Computed values

Y-Pt-Ga compound YPtGa₃ (space group I-4m2), gallium-site aluminum (Al(Ga)) (5-fold site), 1 out of 15; PBEsol; length of lattice vector a: 4.065 Å; c-axis length: 10.79 Å; ⟨d⟩ from the doped site to its 5 NNs: 2.484 Å; change in cell volume per atom: 0.266 %
ordered Sn₀.₅Ge₀.₅ (space group P6₃mc); PBEsol (remark: doubtful); electronic DOS in a window of about ±0.2 eV centered on the Fermi energy: 0.043 states/eV per atom
ordered GaTe₀.₅Se₀.₅ (space group R3m), ultrathin sheet, 4-layer stack; PBE+D3(BJ); average nearest-neighbour interatomic distance: 2.512 Å; vertical distance between the top and bottom atoms: 29.15 Å; mean interlayer distance: 8.088 Å
HfSiO₄(110) surface (space group F-43m), 8.7 Å slab; PBEsol; ionization potential: 5.89 eV
Mg-Sc-Al compound Mg₁₆ScAl₁₂ (space group I-43m), magnesium-site indium (In(Mg)) (16-fold site), 1 out of 16; PBEsol; electronic DOS in a window of about ±0.4 eV centered on the Fermi energy: 0.400 states/eV per atom
In₆PSb₅(10-10) surface (space group P-3m1), 7.3 Å slab; PBE; electronic DOS in a window of about ±0.2 eV centered on the Fermi energy: 0.366 states/eV per atom
lanthanum yttrium oxide LaYO₃ (space group P-3m1), (11-20) facet, 7.5 Å slab; PBE (remark: doubtful: it includes the strain energy of another functional's geometry); surface energy per unit area: 1.12 J/m2
ordered Cd₀.₅Hg₀.₅S(11-20) surface (space group P3m1), 4.2 Å slab; PBEsol; surface energy per unit area: 0.26 J/m2